{"formula": "Bi3Mn2O6Cl", "sg": "#13", "xc": "r²SCAN+U+rVV10", "modulus of rigidity [GPa]": 16, "Young's modulus (Y) [GPa]": 42}
{"formula": "Co5Si3", "sg": "#193", "xc": "r2SCAN", "modulus of rigidity [GPa]": 88, "Young's modulus (Y) [GPa]": 229}
{"formula": "LaPdAs", "sg": "#194", "xc": "r2SCAN", "modulus of rigidity [GPa]": 42, "Young's modulus (Y) [GPa]": 111}
{"formula": "Mg15Hf48GeN16", "sg": "#42", "xc": "r2SCAN", "modulus of rigidity [GPa]": 80, "Young's modulus (Y) [GPa]": 197}
{"formula": "V2ReOs", "sg": "#225", "xc": "r2SCAN", "modulus of rigidity [GPa]": 159, "Young's modulus (Y) [GPa]": 406}
{"formula": "Mg15Hf48FeN16", "sg": "Fmm2", "xc": "r2SCAN", "modulus of rigidity [GPa]": 79, "Young's modulus (Y) [GPa]": 196}
{"formula": "ScAu2In", "sg": "Fm-3m", "xc": "r²SCAN+rVV10", "modulus of rigidity [GPa]": 27, "Young's modulus (Y) [GPa]": 76}
{"formula": "Y4Te5S", "sg": "#12", "xc": "r²SCAN+rVV10", "modulus of rigidity [GPa]": 22, "Young's modulus (Y) [GPa]": 55}
{"formula": "La5NiAu2", "sg": "Pbam", "xc": "r²SCAN+rVV10", "modulus of rigidity [GPa]": 13, "Young's modulus (Y) [GPa]": 35}
{"formula": "EuNb8O14", "sg": "Pbam", "xc": "r2SCAN", "modulus of rigidity [GPa]": 105, "Young's modulus (Y) [GPa]": 267}
{"formula": "CaNi8Co3(PO4)8", "sg": "#1", "xc": "r²SCAN+U", "modulus of rigidity [GPa]": 52, "Young's modulus (Y) [GPa]": 133}
{"formula": "Rh3Zn2Ga", "sg": "#65", "xc": "r2SCAN", "modulus of rigidity [GPa]": 92, "Young's modulus (Y) [GPa]": 240}
{"formula": "strontium gallate (SrGa2O4)", "sg": "#62", "xc": "r2SCAN", "modulus of rigidity [GPa]": 89, "Young's modulus (Y) [GPa]": 228}
{"formula": "FeCr8Mo7F48", "sg": "#148", "xc": "r²SCAN+U", "modulus of rigidity [GPa]": 32, "Young's modulus (Y) [GPa]": 72}
{"formula": "Mn8CoNi9Al18", "sg": "#12", "xc": "r2SCAN", "modulus of rigidity [GPa]": 78, "Young's modulus (Y) [GPa]": 191}
{"formula": "Zn2TeSe", "sg": "#122", "xc": "r2SCAN", "modulus of rigidity [GPa]": 28, "Young's modulus (Y) [GPa]": 71}
{"formula": "TcBe16Sn15As32", "sg": "P-4", "xc": "r2SCAN", "modulus of rigidity [GPa]": 46, "Young's modulus (Y) [GPa]": 112}
{"formula": "Na5P3O10·6H2O", "sg": "P-1", "xc": "r2SCAN", "modulus of rigidity [GPa]": 15, "Young's modulus (Y) [GPa]": 39}
{"formula": "MgTi5N6", "sg": "#12", "xc": "r2SCAN", "modulus of rigidity [GPa]": 201, "Young's modulus (Y) [GPa]": 485}
{"formula": "Mg6Ge2Si", "sg": "#71", "xc": "r2SCAN", "modulus of rigidity [GPa]": 50, "Young's modulus (Y) [GPa]": 116}
{"formula": "LuNiSi2", "sg": "#63", "xc": "r2SCAN", "modulus of rigidity [GPa]": 69, "Young's modulus (Y) [GPa]": 178}
{"formula": "Ti4NiAg", "sg": "#123", "xc": "r2SCAN", "modulus of rigidity [GPa]": 56, "Young's modulus (Y) [GPa]": 146}
{"formula": "Te7O6F30", "sg": "R-3", "xc": "r²SCAN+rVV10", "modulus of rigidity [GPa]": 12, "Young's modulus (Y) [GPa]": 29}
{"formula": "Y2OS2", "sg": "#14", "xc": "r2SCAN", "modulus of rigidity [GPa]": 47, "Young's modulus (Y) [GPa]": 120}
{"formula": "Sc5Sb4Se", "sg": "#87", "xc": "r²SCAN+rVV10", "modulus of rigidity [GPa]": 46, "Young's modulus (Y) [GPa]": 115}
{"formula": "Sc4GeS2", "sg": "#166", "xc": "r2SCAN", "modulus of rigidity [GPa]": 28, "Young's modulus (Y) [GPa]": 74}
{"formula": "Ca2NiCoSi4O12", "sg": "#5", "xc": "r²SCAN+U", "modulus of rigidity [GPa]": 66, "Young's modulus (Y) [GPa]": 169}
{"formula": "LiPd2Be", "sg": "#225", "xc": "r2SCAN", "modulus of rigidity [GPa]": 65, "Young's modulus (Y) [GPa]": 168}
{"formula": "Li8As2Se", "sg": "#71", "xc": "r²SCAN+rVV10", "modulus of rigidity [GPa]": 33, "Young's modulus (Y) [GPa]": 78}
{"formula": "HfZrNiP", "sg": "#11", "xc": "r2SCAN", "modulus of rigidity [GPa]": 100, "Young's modulus (Y) [GPa]": 250}
{"formula": "NiBe2", "sg": "#70", "xc": "r2SCAN", "modulus of rigidity [GPa]": 77, "Young's modulus (Y) [GPa]": 202}
{"formula": "Ti6CN3", "sg": "P21/m", "xc": "r2SCAN", "modulus of rigidity [GPa]": 121, "Young's modulus (Y) [GPa]": 306}